Computed values

[MACE-MPA-0 (machine-learned potential)] BiK3O9Ta2 in P-3m1, #164: K0 = 141 GPa
[HSE06] Ni6SbSi in P4/mmm, #123: K0 = 207 GPa
[PET-OMAD-S (machine-learned potential)] Cl6InMgRb in P312, #149: K0 = 16 GPa
[PET-OMat-S (machine-learned potential)] Co4Ni in Immm, #71: K0 = 170 GPa
[rVV10] ZrPtSe2Te2 in P3m1: K0 = 39 GPa
[PBEsol] AlC4Hf2Zr in Pmmm, #47: K0 = 223 GPa
[PBEsol] CaRuNiGa2 in I-4m2: K0 = 95 GPa
[LDA] KRbSe in F-43m, #216: K0 = 20 GPa
[PET-MAD-S 1.6 (machine-learned potential)] O8PbSiSn2 in C2/m, #12: K0 = 196 GPa
[r²SCAN] BTi in Pnma, #62: K0 = 215 GPa
[PET-OMAD-S (machine-learned potential)] Cu2HfZr3 in P4mm, #99: K0 = 107 GPa
[MACE-MPA-0 (machine-learned potential)] Co3IrNb4 in I4/mmm, #139: K0 = 205 GPa
[HSE06] CuMgSr2 in P4mm, #99: K0 = 22 GPa
[PBEsol] C4HfSiTa2 in P3m1, #156: K0 = 200 GPa
[PET-OMAD-S (machine-learned potential)] NbS in P-6m2: K0 = 171 GPa
[PBEsol] Ge2Mo3V3 in R32, #155: K0 = 233 GPa
[MACE-MPA-0 (machine-learned potential)] LaYMn2Rh2P4 in C222: K0 = 112 GPa
[MACE-MPA-0+D3(BJ) (machine-learned potential)] BaHSbZn in P3m1, #156: K0 = 46 GPa
[PBEsol] Al3InTi6Zn2 in I4mm, #107: K0 = 119 GPa
[PBEsol] Al3InO6 in R-3, #148: K0 = 182 GPa
[PBEsol] CaGeIn in P3m1, #156: K0 = 44 GPa
[PBEsol] N4Zr3 in C2/m, #12: K0 = 196 GPa [expt.: N4Zr3 (cubic (c-N4Zr3), I-43d): bulk modulus 219 GPa]
[MACE-MPA-0 (machine-learned potential)] BrCaO6Tl in P312, #149: K0 = 58 GPa
[rVV10] Se5TeZr3 in P31m, #157: K0 = 33 GPa